La4RuCu (Cmmm, #65); vdW-DF; formation energy: -0.13 eV per atom